DFT results

LuWO4 (Cmmm) by DFT-PBEsol => mean atomic volume 12 Å³ per atom
NaH3N3C3O3Cl (R3m), -1.5% (0001) biaxial strain by PET-OMat-S (machine-learned potential) => mean atomic volume 14 Å³ per atom